Calculations on a (010)-oriented GeHfTe$_4$ surface (space group Cmc2$_1$, no. 36) with r²SCAN+rVV10 yield a surface energy of 0.19 J/m².
Calculations on a (100)-oriented O$_4$Ti$_3$ surface (space group I4/mmm, no. 139) with DFT (r2SCAN) yield a surface energy of 1.08 J/m².
Calculations on a (131)-oriented Fe$_{13}$Ni$_3$ surface (space group Amm2, no. 38) with DFT (r2SCAN) yield a surface energy of 2.59 J/m².
Calculations on a (001)-oriented B$_4$WY surface (space group Immm, no. 71) with DFT (r2SCAN) yield a surface energy of 1.58 J/m².
Calculations on a (110)-oriented Cu2Sb-type AlGeMn surface (space group P4/nmm, no. 129) with DFT (r2SCAN) yield a surface energy of 1.27 J/m².
Calculations on a (001)-oriented As$_2$CuGa$_3$Se$_2$ surface (space group P$\bar{4}$m2, no. 115) with r²SCAN+rVV10 yield a surface energy of 0.48 J/m².
With DFT (r2SCAN), we obtain for a (10$\bar{1}$)-oriented CrO$_{48}$Pb$_{16}$Zr$_{15}$ surface (space group P1, no. 1) (remark: may be polar) a surface energy of 1.02 J/m².
Calculations on the (110) surface of Ca2SbH (space group P4/nmm) with DFT (r2SCAN) yield a surface energy of 0.61 J/m².
With DFT (r2SCAN), we obtain for a (100)-oriented HfSe$_4$Ta surface (space group C2/m, no. 12) a surface energy of 0.04 J/m².
Calculations on a (10$\bar{1}$1)-oriented Al$_2$Hf$_6$Pt surface (space group P$\bar{6}$2m, no. 189) with DFT (r2SCAN) yield a surface energy of 2.11 J/m².
With DFT (r2SCAN), we obtain for a (001)-oriented Bi$_2$Th surface (space group Pnma, no. 62) a surface energy of 0.79 J/m².
With DFT (r2SCAN), we obtain for a (01$\bar{1}$2)-oriented MgMnO$_6$Ti$_2$ surface (space group R3, no. 146) a surface energy of 1.26 J/m².